Simulation summary

compound	space group	system	theory	remark	result
aqueous conversion of [Al(C4H4O4)(H2O)5]⁺ (octahedral, singlet, ligand bound by 1 carboxyl O) to [Al(C4H4O4)(H2O)4]⁺ (octahedral, singlet, ligand bound by 2 carboxyl O)	-	balanced by liquid water; ligand, in any protonation state: succinate	LC-ωPBE-D3(BJ)/SMD//B3LYP-D4 with no outer waters	not checked against measurements	standard ΔG at 25 °C 2.5 kJ/mol
[Cu(H$_{2}$O)$_{6}$]²⁺ + C$_{3}$H$_{10}$N$_{2}$ = [Cu(C$_{3}$H$_{10}$N$_{2}$)(H$_{2}$O)$_{3}$]²⁺ + 3 H$_{2}$O (aqueous)	-	ligand, in any protonation state: 1,3-diaminopropane	r2SCAN-D4/SMD//B3LYP-D4 with 12 explicit outer waters	the same calculation in ωB97M-V/SMD missed its lab check; the method's mean absolute error on like measurements is 1.9 log units	log K for binding at 25 °C 15.6
ordered Hf$_{0.5}$Zr$_{0.5}$O$_{2}$	P2$_{1}$, monoclinic	interstitial boron (B$_{\mathrm{i}}$), chemically ordered alloy	DFT-HSE06	-	d$_{min}$(B–O), q = +3 1.45 Å; d$_{min}$(B–O), q = -1 1.48 Å
low quartz (silica)	-	selenium substitutional on oxygen (Se$_{\mathrm{O}}$), charge -1, spin 1/2, about C1 symmetry, nucleus: O with 2 Si at 1.61 to 1.62 Å, 4.97 Å from the atom with the most spin	DFT-HSE06	this charge is never the stable one	local p-channel spin population (PAW-sphere projection) 0.005 electrons
gas-phase reaction HF + cyclo[NHSiH2NHSiH2] → NH2SiH2NHSiH2F	-	second reactant: a molecular model of a silazane ring of two Si; surface modeled: silicon nitride	ωB97X-D3(BJ)	-	Hirshfeld charge of the reaction-site Si atom in the product 0.44 e
bare TiN(100) surface versus an amorphous SiO$_{2}$ surface with 4.1 OH per nm²	-	initial uptake of tricarbonyl(trimethylenemethane)ruthenium after the inhibitor N,N-dimethylaniline (100 Pa; a full layer wherever it stays), at 10 Pa precursor	transition-state theory on r2SCAN+rVV10 (no better than guessing on published processes)	this method missed its lab check on sticking probabilities; first steps on ideal surfaces, not a film's selectivity; one patch of a glass that a learned potential made; the limits are for a further step that takes 1 s or no time; the reference surface relaxed to a lower form; the slab has a lower form; this approach missed its lab check on selectivity	lower-bound log₁₀ uptake-rate ratio, TiN(100)/SiO$_{2}$, at 250 °C 3.7; lower-bound log₁₀ uptake-rate ratio, TiN(100)/SiO$_{2}$, at 350 °C -16.8; upper-bound log10 uptake-rate ratio TiN(100)/SiO$_{2}$ at 250 °C 8.7; upper-bound log10 uptake-rate ratio TiN(100)/SiO$_{2}$ at 350 °C -7.4
SiHCl$_{2}$ on Ni(111)	-	-	rev-vdW-DF2	some starts fell apart, so it may be short-lived	Bader net charge Q$_{ads}$ -0.03 e; adsorption-induced work function change at a coverage of one adsorbate per 0.85 nm² -0.20 eV; largest harmonic frequency of the adsorbed species 2127 cm-1
4H-silicon carbide	-	fluorine substitutional on carbon (F$_{\mathrm{C}}$), 4H polytype, hexagonal C site, charge state +1, F relaxed off-center	r2SCAN + T-matrix	not checked against measurements; the defect's scattering is probably a little low; a weak resonance can come from the cell's size	resonance frequency for phonon scattering 4.0 THz
H-covered Si(001)-2×1 with unrebonded SB steps	-	reaction Si3H8(g) + H* → Si2H5* + SiH4(g) (exchange with a surface group; the molecule's Si atom gives one of its own H atoms to the leaving group, and takes the surface's) at a surface Si atom at a step's edge, 4.73 nm² cell	transition-state theory on ωB97M-V//r2SCAN+rVV10 with a CCSD(T) cluster correction	not checked against measurements	log10 k$_{ads}$→TS (k in s⁻¹) at 800 °C 4.1; log10 k$_{ads}$→TS (k in s⁻¹) at 1000 °C 5.4
the aqueous conversion of [Zr(O2)(OH)2(H2O)2] (roughly trigonal prismatic, singlet, ligand bound by 2 O) to [Zr(HO2)(OH)3(H2O)2] (octahedral, singlet, ligand bound by 1 O, protonated at O)	-	balanced by liquid water; ligand, in any protonation state: peroxide	LC-ωPBE-D3(BJ)/SMD//B3LYP-D4 with no outer waters	not checked against measurements	standard ΔG at 25 °C 15.4 kJ/mol
wurtzite AlN alloyed with Yb at 33.3% of the cation sites	-	fully relaxed, single Al$_{32}$Yb$_{16}$N$_{48}$ SQS	DFT-PBEsol	the same calculation in r2SCAN+rVV10 missed its lab check	ε$_{xx}$^∞ (x ⊥ c) 5.47; ε$_{∞}$,∥ 5.67
As dangling bond (backed by one Al, one Ga and one In) near the interface of Al$_{2}$O$_{3}$ on As-terminated In$_{0.5}$Ga$_{0.5}$As(001)	-	1.0 Å into the In0.5Ga0.5As from interface 2, the lower As-terminated (001) face of In0.5Ga0.5As against Al2O3, total charge 0, reaction: As• + H2 → As-H + H	RPBE	one path at one site in one model; the released atom ends up bonded, not free; the end is hardly a minimum; no saddle lies above both ends; not checked against measurements	reverse reaction barrier 0.00 eV
bare RuAl(110)	-	C atom (in C14H17Ru; bonded to H and 2 C, and to Ru of the surface) of reacted Ru(EtCp)2 (split into C14H17Ru (on Al and Ru) and H (on Ru)), coverage 1.00 per nm²	r2SCAN ΔSCF on r2SCAN+rVV10 geometries	its lab check passed, but had no case like this; other products may be lower	C 1s core-electron binding energy (CEBE) from E$_{F}$ on a scale anchored to one measured line 283.79 eV
the reaction SiClF3* → SiClF2* + F* on Si-terminated PtSi(011) (axes b < a < c)	-	-	RPBE//rev-vdW-DF2	the reactant is unbound in this method, so this means little	reaction barrier measured from the adsorbed reactant 1.06 eV
the reaction Al(CH3)2Cl* + CuCl* → Al(CH3)2Cl2* + Cu* on Al-terminated θ-CuAl2(001)	-	-	harmonic transition-state theory on RPBE//rev-vdW-DF2	further bonds break past the saddle	log10 of the forward rate constant in site⁻¹ s⁻¹ at 200 °C and unit coverages 4.4; log10 of the forward rate constant in site⁻¹ s⁻¹ at 300 °C and unit coverages 5.7; log10 of the forward rate constant in site⁻¹ s⁻¹ at 400 °C and unit coverages 6.6
gas-phase ion-pair formation e⁻ + AlCl2(NHMe) → AlCl2⁻ + NHMe⁺ (rearranged) + e⁻	-	-	ωB97M-V//ωB97X-D3(BJ)	not checked against measurements	thermodynamic threshold energy at 0 K 7.83 eV